Simulation summary

HgAt2 (P42/nmc); r2SCAN+D3(BJ); hole conductivity effective mass (directional harmonic mean) 0.265 m0